First-principles data

Compound, Space group, Case, Functional, Remark, Surface energy γ [J/m^2], lab value
MnZrS3, P21/m, "(001) surface, 14.4 Å film", MACE-MPA-0 (machine-learned potential), -, 0.26, -
rhombohedral Cd2STe (11-20) surface, R3m, 4.4 Å thick, DFT (PBEsol), -, 0.24, -
rhombohedral Ag8Cu (0001) surface, R-3, 20.8 Å thick, r2SCAN+SOC, doubtful: it includes the strain energy of another functional's geometry, 0.90, -
Pt3Ni, R-3m, "(11-20) surface, 4.1 Å film", r2SCAN meta-GGA, -, 2.21, -
hexagonal ZrCr6Ge6 (10-11) surface, P6/mmm, 11.5 Å thick, DFT (PBEsol), -, 1.95, -
monoclinic Cs2NH5 (010) surface, Cm, 6.6 Å thick, HSE06 hybrid DFT, -, 0.15, -
InAl4PAs4, Cm, "(010) surface, 8.1 Å film", PET-OMAD-S+D3(BJ) (machine-learned potential), -, 1.01, -
orthorhombic LaFe2AlO6 (100) surface, Imm2, 11.1 Å thick, DFT (PBEsol), doubtful, 1.01, -
zinc-blende beryllium oxide (110) surface, -, 5.4 Å thick, Tersoff (force field), -, 0.89, -
YHOS, P21/m, "(010) surface, 9.7 Å film", MACE-MPA-0 (machine-learned potential), -, 0.70, -
tetragonal Sr2Pd (101) surface, I4/mcm, 12.7 Å thick, PET-OMAD-S (machine-learned potential), -, 0.41, -
tetragonal Ta3Ni2 (110) surface, I4/mmm, 4.5 Å thick, DFT-LDA, doubtful: it includes the strain energy of another functional's geometry, 2.61, -
monoclinic bismuth niobate (010) surface, C2/c, 16.8 Å thick, HISS+SOC, doubtful: it includes the strain energy of another functional's geometry, 0.83, -
ZnGaNO, Pmc21, "(010) surface, 11.2 Å film", DFT-LDA, doubtful: it includes the strain energy of another functional's geometry, 1.59, -
Ga2Ti2O7, P21/c, "(010) surface, 4.9 Å film", DFT (PBEsol), -, 0.79, -
alpha-titanium (10-11) surface, P63/mmc, 6.6 Å thick, DFT (PBEsol), -, 2.13, Ti (P63/mmc): mean surface energy 1.7 J/m²
rhombohedral CaMgAu2 (11-20) surface, R-3m, 7.0 Å thick, BLYP, doubtful: it includes the strain energy of another functional's geometry, 0.71, -
Mn3B2, P4/mbm, "(101) surface, 7.7 Å film", r2SCAN meta-GGA, doubtful: it includes the strain energy of another functional's geometry, 3.14, -
monoclinic Sc3Hf2NbN6 (010) surface, C2/m, 9.4 Å thick, r2SCAN meta-GGA, -, 3.11, -
CaGeSeO6, P312, "(11-20) surface, 9.8 Å film", r2SCAN+D3(BJ), -, 1.26, -
tetragonal PdNi2Al3 (101) surface, P4/mmm, 8.3 Å thick, optB86b-vdW, doubtful: it includes the strain energy of another functional's geometry, 2.20, -
o-hafnium oxide (110) surface, Pca21, 10.9 Å thick, DFT-LDA, doubtful: it includes the strain energy of another functional's geometry, 1.92, -
hexagonal Sc2TeS (11-20) surface, P63/mmc, 3.8 Å thick, HISS, doubtful: it includes the strain energy of another functional's geometry, 0.63, -
cubic Ta2WMn (110) surface, Fm-3m, 6.6 Å thick, r2SCAN meta-GGA, doubtful, 2.74, -